{"compound": "silver(I) perrhenate scheelite", "system": "(101) slab", "method": "r2SCAN meta-GGA", "γ_surf [J/m²]": 0.26}
{"compound": "orthorhombic LiBaN", "space_group": "Pnma, orthorhombic", "system": "(201) slab", "method": "r2SCAN meta-GGA", "γ_surf [J/m²]": 0.52}
{"compound": "HfO2", "space_group": "Pca21", "system": "(110) surface", "method": "r2SCAN meta-GGA", "γ_surf [J/m²]": 1.76}
{"compound": "monoclinic Sc6O5", "space_group": "C2/m, monoclinic", "system": "(10-1) slab", "method": "r²SCAN+rVV10", "γ_surf [J/m²]": 1.26}
{"compound": "trigonal Pb2CdBr6", "space_group": "P-3, trigonal", "system": "(2-1-12) slab", "method": "r²SCAN+rVV10", "γ_surf [J/m²]": 0.26}
{"compound": "rhombohedral RaSr7Al12O24Se2", "space_group": "R3m, rhombohedral", "system": "(02-21) slab", "method": "r2SCAN meta-GGA", "remark": "may be polar", "γ_surf [J/m²]": 1.34}
{"compound": "orthorhombic Hf3SnC", "space_group": "Cmcm, orthorhombic", "system": "(011) slab", "method": "r2SCAN meta-GGA", "γ_surf [J/m²]": 1.83}
{"compound": "orthorhombic Mg4Te3Se", "space_group": "Pmn2_1, orthorhombic", "system": "(100) slab", "method": "r²SCAN+rVV10", "γ_surf [J/m²]": 0.47}
{"compound": "keithconnite (Pd20Te7)", "system": "(02-21) slab", "method": "r²SCAN+rVV10", "γ_surf [J/m²]": 1.19}
{"compound": "monoclinic HfSnO4", "space_group": "P2/c, monoclinic", "system": "(111) slab", "method": "r2SCAN meta-GGA", "γ_surf [J/m²]": 1.39}
{"compound": "Hf2Pd2Au", "space_group": "Cmcm", "system": "(010) surface", "method": "DFT-LDA", "γ_surf [J/m²]": 1.81}
{"compound": "orthorhombic Y2TeSe2", "space_group": "Pnma, orthorhombic", "system": "(101) slab", "method": "r²SCAN+rVV10", "γ_surf [J/m²]": 0.64}
{"compound": "monoclinic N2SeS2O2", "space_group": "C2/c, monoclinic", "system": "(10-1) slab", "method": "r²SCAN+rVV10", "γ_surf [J/m²]": 0.18}
{"compound": "TaMo2", "space_group": "I4/mmm", "system": "(105) surface", "method": "r²SCAN+rVV10", "γ_surf [J/m²]": 3.75}
{"compound": "Ta3W13", "space_group": "Amm2", "system": "(113) surface", "method": "r2SCAN meta-GGA", "γ_surf [J/m²]": 3.68}
{"compound": "hexagonal Ti2Ni3Be", "space_group": "P6_3/mmc, hexagonal", "system": "(11-23) slab", "method": "r2SCAN meta-GGA", "γ_surf [J/m²]": 2.43}
{"compound": "tetragonal CaPd2Ag", "space_group": "I4/mmm, tetragonal", "system": "(116) slab", "method": "DFT (PBEsol)", "γ_surf [J/m²]": 1.10}
{"compound": "Y3Au4Al7", "space_group": "C2/m", "system": "(20-3) surface", "method": "r2SCAN meta-GGA", "γ_surf [J/m²]": 1.41}
{"compound": "CsUF6", "space_group": "R-3", "system": "(12-32) surface", "method": "r²SCAN+rVV10", "γ_surf [J/m²]": 0.25}
{"compound": "orthorhombic GdAl4", "space_group": "Imma, orthorhombic", "system": "(103) slab", "method": "r2SCAN meta-GGA", "γ_surf [J/m²]": 1.26}
{"compound": "orthorhombic ZnZrN2", "space_group": "Pna2_1, orthorhombic", "system": "(100) slab", "method": "r2SCAN meta-GGA", "γ_surf [J/m²]": 1.60}
{"compound": "hexagonal AlZr4N3", "space_group": "P6_3/mmc, hexagonal", "system": "(10-12) slab", "method": "r²SCAN+rVV10", "γ_surf [J/m²]": 2.25}
{"compound": "orthorhombic TiNbB2", "space_group": "Amm2, orthorhombic", "system": "(001) slab", "method": "r2SCAN meta-GGA", "γ_surf [J/m²]": 2.73}
{"compound": "monoclinic Ba2GeAs2", "space_group": "P2_1/c, monoclinic", "system": "(011) slab", "method": "r²SCAN+rVV10", "γ_surf [J/m²]": 0.67}